ordered BeS0.5Se0.5 (I-42d), at 12 GPa
functional: DFT-HSE06
calculated band gap: 3.45 eV

AlCuRh2 (P4/mmm), on the lattice of Ni2CuAl
functional: r2SCAN+rVV10
resistivity times mean free path, ρλ (in the basal plane): 5.802 10⁻¹⁶ Ω m²
resistivity times mean free path, ρλ (along c): 6.323 10⁻¹⁶ Ω m²

Zn4Au2Pt3Rh3 (I4/mmm)
functional: BLYP
density of states within about 0.4 eV of the Fermi level: 0.688 states/eV per atom

BeRb2O2 (Ibam)
functional: r2SCANh
calculated smallest direct gap: 3.810 eV